Calculated properties

Q: What does r²SCAN give for a Ga atom (bonded to 5 O; 3.01 Å from the defect) at interstitial H (charge -1; as H on metal; nearest metals In at 1.8 Å, In at 1.9 Å, Ga at 2.6 Å, Ga at 3.0 Å and Ga at 3.1 Å) in amorphous indium-gallium oxide (1:2 In:Ga) (remark: not checked against measurements; a learned potential made the glass; usually not the lowest form at this charge; includes a lasting rearrangement of the glass; without the cell's charged background, about 0.2 eV higher per unit of positive charge; with the core hole its sign may differ)?
A: The initial-state Ga 1s binding-energy shift (relative to its element's mean in the defect-free film) is 0.12 eV and the initial-state Ga 1s binding-energy shift (relative to the same atom without the defect) is -0.11 eV.

Task: estimate the r²SCAN result for a Ga atom (bonded to 5 O; 3.97 Å from the defect) at interstitial H (charge -1; as H on metal; nearest metals Ga at 1.5 Å, Ga at 2.6 Å, Ga at 3.4 Å, Ga at 3.4 Å and Ga at 3.5 Å) in amorphous Ga₂O₃ (a-Ga₂O₃) (remark: not checked against measurements; a learned potential made the glass; usually not the lowest form at this charge; without the cell's charged background, about 0.2 eV higher per unit of positive charge; with the core hole its sign may differ).
Answer: initial-state Ga 1s binding-energy shift (relative to its element's mean in the defect-free film) -0.28 eV and initial-state Ga 1s binding-energy shift (relative to the same atom without the defect) 0.15 eV

Task: estimate the r²SCAN result for a Ga atom (bonded to 4 O; 3.37 Å from the defect) at interstitial H (charge +1; as a hydroxyl; nearest metals Ga at 2.3 Å, Ga at 2.4 Å, Ga at 2.5 Å, Ga at 2.6 Å and Ga at 3.4 Å) in amorphous gallium-zinc oxide (5:1 Ga:Zn) (remark: not checked against measurements; a learned potential made the glass; includes a lasting rearrangement of the glass; without the cell's charged background, about 0.2 eV higher per unit of positive charge; with the core hole its sign may differ).
Answer: initial-state Ga 1s binding-energy shift (relative to its element's mean in the defect-free film) -0.01 eV and initial-state Ga 1s binding-energy shift (relative to the same atom without the defect) -0.07 eV

Q: What does r²SCAN give for a Ga atom (bonded to 4 O; 3.47 Å from the defect) at an O vacancy holding one H (charge +1; as H on metal; the missing O was bonded to 3 Ga; nearest metals Ga at 1.8 Å, Ga at 2.0 Å, Ga at 2.5 Å, Ga at 3.4 Å and In at 3.6 Å) in amorphous indium gallium zinc oxide with an atomic ratio of In:Ga:Zn = 1:4:1 (remark: not checked against measurements; a learned potential made the glass; without the cell's charged background, about 0.2 eV higher per unit of positive charge; with the core hole its sign may differ)?
A: The initial-state Ga 1s binding-energy shift (relative to its element's mean in the defect-free film) is 0.15 eV and the initial-state Ga 1s binding-energy shift (relative to the same atom without the defect) is 0.09 eV.